Simulation summary

| formula | space group | system | functional | result | observed |
|---|---|---|---|---|---|
| Ir5Mo4Ge | No. 12 | - | r²SCAN | ρ 15.95 g/cm3; formation energy with respect to competing phases 48 meV atom⁻¹; energy of cohesion 6.50 eV/atom; electronic DOS g(EF) 0.56 per eV per atom | - |
| CrSn3P4 | P-3 | - | r2SCAN+rVV10 | ρ 5.18 g/cm3; formation energy with respect to competing phases 89 meV atom⁻¹; energy of cohesion 3.66 eV/atom; electronic DOS g(EF) 0.32 per eV per atom | - |
| WAlSr3N5 | No. 4 | - | r²SCAN | ρ 5.41 g/cm3; formation energy with respect to competing phases 66 meV atom⁻¹; energy of cohesion 5.30 eV/atom | - |
| VTi2N3 | No. 71 | - | r²SCAN | ρ 5.59 g/cm3; formation energy with respect to competing phases 22 meV atom⁻¹; energy of cohesion 6.46 eV/atom; electronic DOS g(EF) 0.48 per eV per atom | - |
| IrSb2O5 | Pc | - | r2SCAN+rVV10 | ρ 8.71 g/cm3; formation energy with respect to competing phases 105 meV atom⁻¹; energy of cohesion 4.69 eV/atom; electronic DOS g(EF) 0.08 per eV per atom | - |
| Cd2ZnBiSb | R3m | - | r2SCAN+D4 | ρ 6.80 g/cm3; formation energy with respect to competing phases 72 meV atom⁻¹; electronic DOS g(EF) 0.15 per eV per atom | - |
| CuRu | No. 164 | - | r²SCAN | ρ 10.67 g/cm3; formation energy with respect to competing phases 148 meV atom⁻¹; energy of cohesion 4.95 eV/atom; electronic DOS g(EF) 0.78 per eV per atom | - |
| Ru2CaSe5 | No. 11 | - | r²SCAN | ρ 6.14 g/cm3; formation energy with respect to competing phases 310 meV atom⁻¹; energy of cohesion 4.08 eV/atom; electronic DOS g(EF) 0.47 per eV per atom | - |
| AuFeSi2 | No. 123 | - | r²SCAN | ρ 9.55 g/cm3; formation energy with respect to competing phases 446 meV atom⁻¹; energy of cohesion 4.12 eV/atom; electronic DOS g(EF) 0.32 per eV per atom | - |
| Sc2SbNSe3 | P-3m1 | - | r2SCAN+rVV10 | ρ 5.09 g/cm3; formation energy with respect to competing phases 270 meV atom⁻¹; energy of cohesion 4.63 eV/atom | - |
| Ir2O3 | No. 14 | - | r²SCAN | ρ 12.97 g/cm3; formation energy with respect to competing phases 75 meV atom⁻¹; energy of cohesion 5.33 eV/atom; electronic DOS g(EF) 0.54 per eV per atom | - |
| TiZn3O5 | No. 165 | - | r²SCAN | ρ 5.24 g/cm3; formation energy with respect to competing phases 83 meV atom⁻¹; energy of cohesion 4.71 eV/atom | - |
| TiMn3N3 | No. 129 | - | r²SCAN | ρ 5.90 g/cm3; formation energy with respect to competing phases 55 meV atom⁻¹; energy of cohesion 5.02 eV/atom; electronic DOS g(EF) 0.42 per eV per atom | - |
| MoCuO4 | No. 15 | - | r2SCAN+U | ρ 4.55 g/cm3; formation energy with respect to competing phases 16 meV atom⁻¹ | - |
| MoFe2O6 | No. 14 | - | r2SCAN+U | ρ 4.73 g/cm3; formation energy with respect to competing phases 45 meV atom⁻¹ | - |
| PdFeGe2 | No. 11 | - | r²SCAN | ρ 8.59 g/cm3; energy of cohesion 4.30 eV/atom; electronic DOS g(EF) 0.30 per eV per atom | - |
| TiPdO2 | No. 6 | - | r2SCAN+U | ρ 6.29 g/cm3; formation energy with respect to competing phases 119 meV atom⁻¹; electronic DOS g(EF) 0.43 per eV per atom | - |
| Ta3B | No. 10 | - | r²SCAN | ρ 15.69 g/cm3; formation energy with respect to competing phases 29 meV atom⁻¹; energy of cohesion 7.95 eV/atom; electronic DOS g(EF) 0.65 per eV per atom | - |
| Mo2Fe2CoMgO8 | No. 12 | - | r2SCAN+U | ρ 5.42 g/cm3; formation energy with respect to competing phases 9 meV atom⁻¹ | - |
| InAlN2 | Pna21 | - | r²SCAN | ρ 5.54 g/cm3; energy of cohesion 4.74 eV/atom | - |
| Ga3BaSbO5 | No. 4 | - | r²SCAN | ρ 5.63 g/cm3; formation energy with respect to competing phases 74 meV atom⁻¹; energy of cohesion 4.74 eV/atom; electronic DOS g(EF) 0.03 per eV per atom | - |
| ZnCu | No. 51 | non-spin-polarized | r²SCAN | ρ 8.60 g/cm3; energy of cohesion 2.79 eV/atom; electronic DOS g(EF) 0.246 per eV per atom | ZnCu (zhanghengite, Pm-3m): density 8.32 g/cm³ (calculated from X-ray cell) |
| ZrSc2O5 | No. 63 | - | r²SCAN | ρ 4.01 g/cm3; formation energy with respect to competing phases 20 meV atom⁻¹; energy of cohesion 7.29 eV/atom | - |
| ScMnCdHoO6 | No. 4 | - | r2SCAN+U | ρ 7.03 g/cm3; formation energy with respect to competing phases 11 meV atom⁻¹ | - |
| Zr2RuO6 | Pmn21 | - | r²SCAN | ρ 5.82 g/cm3; formation energy with respect to competing phases 63 meV atom⁻¹; energy of cohesion 6.69 eV/atom; electronic DOS g(EF) 0.13 per eV per atom | - |
| AlGa3O3 | No. 12 | - | r²SCAN | ρ 5.37 g/cm3; formation energy with respect to competing phases 157 meV atom⁻¹; energy of cohesion 4.73 eV/atom; electronic DOS g(EF) 0.16 per eV per atom | - |
| RuPoBr6 | No. 2 | - | r2SCAN+rVV10 | ρ 5.17 g/cm3; formation energy with respect to competing phases 39 meV atom⁻¹; energy of cohesion 2.67 eV/atom; electronic DOS g(EF) 0.24 per eV per atom | - |
| Nb2RuO5 | No. 8 | - | r²SCAN | ρ 5.46 g/cm3; formation energy with respect to competing phases 83 meV atom⁻¹; energy of cohesion 6.62 eV/atom; electronic DOS g(EF) 0.15 per eV per atom | - |
| Au5Ti2As2 | No. 63 | - | r2SCAN+rVV10 | ρ 12.92 g/cm3; formation energy with respect to competing phases 44 meV atom⁻¹; energy of cohesion 4.33 eV/atom; electronic DOS g(EF) 0.48 per eV per atom | - |
| CuCoO2 | P42/mmc | - | r2SCAN+U | ρ 5.67 g/cm3; formation energy with respect to competing phases 63 meV atom⁻¹ | - |
| FeSi3P5 | P1 | - | r2SCAN+rVV10 | ρ 3.42 g/cm3; formation energy with respect to competing phases 72 meV atom⁻¹; energy of cohesion 4.33 eV/atom; electronic DOS g(EF) 0.08 per eV per atom | - |
| CuAgBr2 | No. 115 | - | r²SCAN | ρ 5.26 g/cm3; formation energy with respect to competing phases 45 meV atom⁻¹; energy of cohesion 2.73 eV/atom | - |